SrCrO4 [I41/a], interstitial H
functional: DD-RSH-CAM
(0/+) thermodynamic transition level above the valence band edge: 2.33 eV
(0/+) thermodynamic transition level below the conduction band edge: 3.34 eV